r2SCAN run on Sn4ZnCu3La2 (space group P-4m2, tetragonal), (001) plane strained biaxially by +1.5% finished: V/N = 22 A^3/atom
SevenNet-0 (machine-learned potential) run on NaCdAsO4 (space group I-4) finished: bulk modulus B = 34 GPa